Simulation summary

HfGeO4 [#65] was studied in DFT (r2SCAN), where its energy of formation equals -2.71 eV per atom.
Sn4Co7 [#187] was studied in PET-OMat-S (machine-learned potential), where its energy of formation equals 0.10 eV per atom.
A 2D sheet of Ge2Al2S5 was studied in PET-MAD-S 1.6 (machine-learned potential), where its energy of formation equals -0.72 eV per atom.
CuNi [#187] was studied in DFT (PBE) (remark: doubtful: it includes the strain energy of another functional's geometry), where its energy of formation equals 0.05 eV per atom.
Within DFT (PBEsol), AlY2ScO6 [#8] (remark: doubtful: it includes the strain energy of another functional's geometry) is found to have an energy of formation of -3.33 eV per atom.
D023 Al3Ti [#139] was studied in DFT (PBEsol), where its energy of formation equals -0.42 eV per atom. Experiment gives Al3Ti (DO22, I4/mmm) a formation enthalpy of -146.4 kJ/mol (298 K).
Within DFT (PBEsol), TiNbO4 [P-4m2] is found to have an energy of formation of -2.77 eV per atom.
Within DFT (PBE), AgBiSe2 [P4/mmm] is found to have an energy of formation of -0.17 eV per atom. Experiment gives AgBiSe2 (P-3m1) a formation enthalpy of -94.1 kJ/mol, or -0.244 eV/atom (298 K, EMF).
ZnGeO2 [Cmc21] was studied in MACE-MPA-0 (machine-learned potential), where its energy of formation equals -1.25 eV per atom.
Within DFT (PBE), Pb3Fe2Lu12 [#139] is found to have an energy of formation of -0.23 eV per atom.
ZrGeO4 [#119] was studied in PBEsol+D3(BJ)-ATM, where its energy of formation equals -2.52 eV per atom.
Within PBE+D3(BJ), ordered In0.6Al0.4P [#160] (remark: doubtful: it includes the strain energy of another functional's geometry) is found to have an energy of formation of -0.30 eV per atom.